DFT results

FeNiAl2 in Fm-3m was studied in r²SCAN, where its density equals 5.91 g/cm³, its cohesive energy equals 4.57 eV/atom and its states at Fermi level equals 0.31 per eV per atom.

Within r²SCAN, Li2Sr3Ni3P2 in R-3m, No. 166 is found to have a density of 4.21 g/cm³, an energy above competing phases of 55 meV/atom, a cohesive energy of 3.58 eV/atom and a states at Fermi level of 0.45 per eV per atom.